Simulation summary

L21 TiAlCo2 was studied in rSCAN (remark: doubtful: it includes the strain energy of another functional's geometry), where its ΔH_mix relative to TiCo (Pm-3m) and AlCo (Pm-3m) equals -206.6 meV per atom.